First-principles data

| crystal | space group | case | functional | remark | result | measured |
|---|---|---|---|---|---|---|
| HgIn₂ | - | (100)-oriented slab, about 9 Å thick, with Au for the outermost Hg | DFT (PBEsol) | - | average nearest-neighbor distance 2.948 Å; z_max − z_min of the atomic positions 6.814 Å; nearest-neighbour distance from a substitution site to the rest of the slab 2.763 Å | - |
| alpha-quartz silicon(IV) oxide(0001) surface | P3₂21 | 11.0 Å film | DFT (PBE) | - | E_vac − E_CBM 4.78 eV | SiO2 (amorphous): electron affinity 0.9 eV (298 K) |
| monoclinic TeSe(100) surface | C2 | 11.0 Å film | DFT (PBE) | - | average nearest-neighbor distance 2.520 Å; slab thickness between the outermost nuclei 9.537 Å; shortest interatomic distance 2.476 Å | - |
| trigonal Ga₂AlAs₃(112̄0) surface | P3m1 | 8.1 Å film | HSE06 hybrid DFT | - | computed smallest direct gap 2.056 eV | - |
| trigonal TiWN | P3m1 | neutral titanium vacancy (V_Ti), 27-atom cell | r2SCAN meta-GGA | doubtful: the average over energy may be far from the value at the Fermi level itself, and can even change the other way | density of electronic states g(E) within roughly 0.4 eV on either side of the Fermi level 0.380 states/eV per atom | - |
| cubic LiPd₂Sb | Fm3̄m | neutral lithium-on-antimony antisite (Li_Sb), 32-atom cell, from the pure elements | DFT-LDA | doubtful: it includes the strain energy of another functional's geometry | formation energy 1.14 eV | - |
| tetragonal strontium lanthanum gallate | I4mm | neutral strontium-on-lanthanum antisite (Sr_La), 35-atom cell, from the pure elements | DFT-LDA | doubtful: it includes the strain energy of another functional's geometry | formation energy 3.45 eV | - |
| orthorhombic barium silicide | Pnma | - | LAK | - | computed largest gap near EF 1.198 eV; computed energy gap between occupied and unoccupied states 1.198 eV | band gap 1.3 eV (orthorhombic, BaSi2 type, 300 K, indirect; one of two listed values) |